{"compound": "Cu substituting for Al at the Σ3 (111)[11̄0] symmetric tilt grain boundary in CsCl-type NiAl", "system": "areal solute density 1.76 atoms/nm²", "method": "r²SCAN", "remark": "not checked against measurements; the solute's site lies off the boundary plane", "segregation energy from the same sort of site in bulk NiAl (negative if bound) (most stable site) [eV]": -0.01}